First-principles data

tetragonal AgInS<sub>2</sub>(110) deposited on cubic KH(110) / r2SCAN+rVV10 / work of separation 1.15 J/m² / shortest distance across 1.78 Å / interface dipole 3.41 eV